First-principles data

Calculations on an O atom (of a hydroxyl; neighbours Zn at 1.88 Å (which has 4 O), In at 2.13 Å (5 O); H at 1.016 Å; 1.02 Å from the defect) at interstitial H (charge +1; as a hydroxyl; nearest metals Zn at 2.3 Å, In at 2.7 Å, Zn at 2.8 Å, In at 2.9 Å and Zn at 3.0 Å) in amorphous InZnO_x (In/Zn = 1/2) (broadening = 1 eV, energy calibrated to expt. ZnO peak) with LAK with a full core hole on r2SCAN geometries (remark: not checked against measurements; a learned potential made the glass; includes a lasting rearrangement of the glass) yield an O K-edge XANES peak height (absolute cross section, peak 1 of 3) of 0.76 Mb, an O K-edge XANES peak height (absolute cross section, 2nd of 3 peaks) of 1.15 Mb and an O K-edge XANES peak cross-section (peak 3 of 3) of 0.54 Mb. With r2SCAN with half a core hole, we obtain for an O atom (neighbours Zn at 2.02 Å (which has 4 O), In at 2.06 Å (5 O), In at 2.16 Å (4 O), In at 2.24 Å (6 O)) in amorphous InZnO_x (In/Zn = 2/1) (undefected host, quenched structure no. 1, broadening width 1 eV, energies corrected to reproduce the experimental peak in ZnO) (remark: not checked against measurements; a learned potential made the glass) an O K-edge XANES peak height (absolute cross section, peak 1 of 3) of 0.71 Mb, an O K-edge XANES peak height (absolute cross section, 2nd of 3 peaks) of 1.37 Mb and an O K-edge XANES peak cross-section (peak 3 of 3) of 1.07 Mb. Calculations on an O atom (neighbours Ga at 1.85 Å (which has 5 O), Zn at 1.93 Å (5 O), In at 2.06 Å (6 O)) in amorphous indium gallium zinc oxide with an atomic ratio of In:Ga:Zn = 1:2:1 (undefected host, quenched structure no. 8, broadening width 1 eV, energies corrected to reproduce the experimental peak in ZnO) with LAK with a full core hole on r2SCAN geometries (remark: not checked against measurements; a learned potential made the glass) yield an O K-edge XANES peak height (absolute cross section, peak 1 of 2) of 1.09 Mb and an O K-edge XANES peak height (absolute cross section, 2nd of 2 peaks) of 0.39 Mb. Calculations on an O atom (neighbours Zn at 1.85 Å (which has 3 O), Zn at 1.89 Å (4 O), Zn at 1.89 Å (4 O); 3.74 Å from the defect) at an O vacancy (charge 0; the missing O was bonded to 1 In and 3 Zn; nearest metals Zn at 1.8 Å, Zn at 1.9 Å, In at 2.2 Å, Zn at 2.8 Å and Zn at 3.4 Å) in amorphous InZnO_x (In/Zn = 1/3) (broadening = 1 eV, energy calibrated to expt. ZnO peak) with LAK with a full core hole on r2SCAN geometries (remark: not checked against measurements; a learned potential made the glass) yield an O K-edge XANES peak height (absolute cross section, peak 1 of 4) of 0.95 Mb, an O K-edge XANES peak height (absolute cross section, 2nd of 4 peaks) of 0.86 Mb, an O K-edge XANES peak cross-section (peak 3 of 4) of 0.47 Mb and a photoabsorption cross-section σ at O K-edge peak 4 of 4 of 0.40 Mb.